First-principles data

We ran r2SCAN on r2SCAN+rVV10 geometries on a surface O atom (bonded to 2 Hf, and to Hf of the adsorbate; 0.7 Å below the adsorbate-free surface's top heavy atom) beside the adsorbed product of the step O-H* + O-Hf(NEt2)3* → (O)2Hf(NEt2)2* + HNEt2 (earlier: Hf(NEt2)4 binds at O-H and loses NEt2 as HNEt2) on surface-hydroxylated m-HfO2(-111) (2.3 OH_t and 2.3 OH_br per nm²) (adsorption density 0.76 nm⁻²) (remark: the product may have lower forms) and found that its Bader charge on O in the ground state is -1.28 e and its Bader charge on core-ionised O, counting the hole's positive charge is -0.78 e.
We ran r2SCAN on a Ga atom (neighbours O at 1.89, 1.94, 1.97 and 1.97 Å; H at 1.69 Å; nearest metal In at 3.00 Å; 1.69 Å from the defect) at an O vacancy holding one H (charge +1; as H on metal; the missing O was bonded to 2 In, 1 Ga and 1 Zn; nearest metals Ga at 2.0 Å, In at 2.3 Å, Zn at 2.3 Å, In at 2.4 Å and Zn at 3.3 Å) in amorphous InGaZnO4 (remark: such values missed their lab check; a learned potential made the glass) and found that its ⁷¹Ga quadrupole coupling C_Q (eQV_zz/h) is -7.9 MHz and its asymmetry parameter η of the electric field gradient tensor is 0.71.
When dissociative electron ionisation of isolated CF3CH2CH3 (products: CF3, C2H5⁺, 2 e⁻) (parent molecule: 1,1,1-trifluoropropane) is calculated with B2GP-PLYP-D3(BJ)//ωB97X-D3(BJ) (remark: this method's mean absolute error is over its lab check's limit), the thermochemical threshold Eth(0 K) is 12.29 eV.
We ran PBEsol on Ca–vacancy pair on the Al sublattice in tetragonal CaAl4 (I4/mmm) (remark: the same calculation in r2SCAN missed its lab check on diffusion in compounds) and found that its E_f,eff (300 °C, stoichiometric composition) is 2.06 eV.
When V_Zr in zircon (ZrSiO4) (charge -3, spin 1/2, about Cs symmetry, nucleus: Zr with 8 O at 2.13 to 2.28 Å, 4.59 Å from the atom with the most spin) is calculated with DD-PBE0 on HSE06 geometries (remark: this charge is never the stable one; the state is in doubt; the isotropic part is numerically unsure by about 3 MHz; the isotropic part lacks core polarization), the a_iso(⁹¹Zr) is 0.90 MHz.
When adsorbed Al(CH3)3I + adsorbed Cu → adsorbed Al(CH3)2I + adsorbed Cu(CH3) on Al-terminated θ-CuAl2(001) is calculated with optB88-vdW//rev-vdW-DF2 (remark: this method puts whole depositions too far uphill; the surface itself rearranges), the energy of reaction with all species adsorbed separately is -0.28 eV.
When the reaction Si-O + H2O → Si-OH + H-O of one molecule with one Si-O bond in amorphous Na2Si2O5 (at one 1.56 Å bond picked as typical, with the attacked Si bonded to 4 O, and the leaving O to 1 Si and 3 Na at angles of 112°, 113° and 144° to the bond) is calculated with transition-state theory on r2SCAN+rVV10 (remark: not checked against measurements; a learned potential made the glass; other bonds change too; may be several orders of magnitude too high; the search is unsure in glasses with a metal; the attacked bond doesn't fully break; includes a lasting rearrangement of the glass; no tunnelling or back reaction), the log₁₀ k_eff (effective rate per bond in s⁻¹, equilibrium with 1 bar gas, 25 °C) is -12.3.
When gaseous FeCl3 (name: iron trichloride) is calculated with binary-encounter-Bethe (BEB) theory on Hartree-Fock orbitals with an ωB97M-V threshold (remark: not checked against measurements; Hartree-Fock's electronic state may differ from DFT's), the total electron impact ionisation cross-section at 100 eV is 11.1 Å², the total electron impact ionisation cross-section at 200 eV is 8.88 Å², the total electron impact ionisation cross-section at 500 eV is 5.28 Å² and the total electron impact ionisation cross-section at 1000 eV is 3.23 Å².
When the adsorbed product of the step O-H* + Hf(NEt2)4 → O-Hf(NEt2)3* + HNEt2 on α-cristobalite SiO2(101) surface with 4.9 single silanol groups per nm² (adsorption density 0.61 nm⁻²) is calculated with r2SCAN on r2SCAN+rVV10 geometries (remark: the product may have lower forms), the ΔE_vac (adsorbate-covered minus adsorbate-free surface) is -0.45 eV.
When CH3I/Mo(110) is calculated with rev-vdW-DF2, the adsorption-induced change in zero-point energy is -0.01 eV, the net QTAIM charge on the adsorbate is -0.09 e, the adsorption-induced work function change at a coverage of one adsorbate per 1.12 nm² is -0.69 eV and the highest harmonic wavenumber of the adsorbate is 3104 cm⁻¹.
We ran LAK on r2SCAN geometries on an O atom (bonded to 3 Ga; 2.50 Å from the defect) at an O vacancy holding one H (charge -1; as H on metal; the missing O was bonded to 1 In and 2 Ga; nearest metals Ga at 1.7 Å, In at 1.8 Å, Ga at 2.3 Å, Ga at 3.2 Å and Ga at 3.3 Å) in a-In–Ga–Zn–O with cation ratio In:Ga:Zn = 1:4:1 (remark: such values missed their lab check; a learned potential made the glass; metals trap two of the electrons, and in HSE06 such forms are almost never as stable as charge +1) and found that its NQCC C_Q for ¹⁷O is 5.50 MHz.
When the reaction Ti(N(CH3)2)2(C2H5)Cl* → Ti(N(CH3)2)2Cl* + C2H5* on Al-terminated γ-TiAl(110) is calculated with rev-vdW-DF2, the Ti-C bond length in the transition state (breaking bond) is 3.84 Å, the imaginary frequency of the transition state (magnitude, rigid slab) is 68 cm⁻¹, the Bader charge on the adsorbate in the transition state (net) is -1.93 e and the ZPVE correction to the forward barrier height is -0.08 eV.